hP12-tungsten diboride in P63/mmc, No. 194, W-site Ta, 25% Ta / MS2 / mean density of states in a window of roughly ±0.4 eV centred on E_F 0.264 states/eV per atom
BeZnSe2 in P3m1, (11-20) surface, 3.9 Å film / DFT-PBE / E_vac − E_VBM 6.25 eV